| formula | space group | case | theory | binding energy of a single interstitial N atom [eV] | change in cell volume induced by one extra nitrogen atom [Å³] | difference in total cell magnetic moment (with minus without one interstitial N atom) [Bohr magnetons] |
|---|---|---|---|---|---|---|
| Al8NiSc2 | P4/mmm | point defect N_i | r²SCAN | 0.75 | 4.2 | 0.00 |